Crystal; Symmetry; Theory; V/N [Å^3/atom]
CdO3Pd; Cmcm; r²SCAN+rVV10; 11.0
SiCH3; P-3; r²SCAN+rVV10; 10.0